DFT results

With HSEsol, we obtain for CsNaTe (P4/nmm) a net spin moment of 0.00 Bohr magnetons per atom.
With DFT (r2SCAN), we obtain for Mn3IrH (Pmm2, No. 25) a net spin moment of 0.00 Bohr magnetons per atom.
Calculations on Rb2AgCrCl6 (P-3m1, No. 164) with r²SCAN+U yield a net spin moment of 0.00 Bohr magnetons per atom.
With DFT (PBE), we obtain for AgCl6 (R-3) a net spin moment of 0.00 Bohr magnetons per atom.
Calculations on Na2Ir3CuB4 (C2, No. 5) with DFT (PBE) yield a net spin moment of 0.00 Bohr magnetons per atom.
With r²SCAN+U, we obtain for FeCrVO7 (R3, No. 146) a net spin moment of 0.00 Bohr magnetons per atom.
With DFT (r2SCAN), we obtain for HfCo6 (P-6m2, No. 187) a net spin moment of 1.41 Bohr magnetons per atom.
With r²SCAN+U+rVV10, we obtain for Tl2NiCoCl6 (P21/m, No. 11) (remark: the magnetic order is undecided) a net spin moment of 0.00 Bohr magnetons per atom.
Calculations on K3ReN3 (Cmcm, No. 63) with DFT (r2SCAN) yield a net spin moment of 0.00 Bohr magnetons per atom.
With DFT (PBE), we obtain for LiBe2B (Fm-3m, No. 225) a net spin moment of 0.00 Bohr magnetons per atom.
Calculations on SiH3Cl (Cmc21, No. 36) with r²SCAN+D4 yield a net spin moment of 0.00 Bohr magnetons per atom.
With DFT (r2SCAN), we obtain for LuCu5S4 (Pmn21, No. 31) a net spin moment of 0.00 Bohr magnetons per atom.